According to LDA, an atomically thin sheet of manganese(II) bromide (MnBr2) (same cell size and shape as FeBr2) has a CBM depth below vacuum of 4.8 eV.

According to PBE, an atomically thin sheet of Bi2Sb2SeTe5 (remark: doubtful) has a CBM depth below vacuum of 4.4 eV.

At the PBEsol level, an atomically thin sheet of HfSn2S4Se2 (remark: doubtful) shows a CBM depth below vacuum of 5.8 eV.

At the HSEsol level, an atomically thin sheet of SnGeS4 (uniaxial strain εyy = +2%, y in-plane and ⊥ shortest lattice vector) shows a CBM depth below vacuum of 5.5 eV.

At the PBE level, a sheet of CdSe (remark: doubtful) shows a CBM depth below vacuum of 4.2 eV.

According to PBEsol, an atomically thin sheet of antimony triiodide (SbI3) (-0.8% in-plane biaxial strain) has a CBM depth below vacuum of 3.9 eV.

According to WC, an atomically thin sheet of BiInSeTe2 (remark: doubtful) has a CBM depth below vacuum of 4.9 eV.

At the LDA level, an atomically thin sheet of chromium silicon telluride (CrSiTe3) (+3% in-plane biaxial strain) shows a CBM depth below vacuum of 4.9 eV.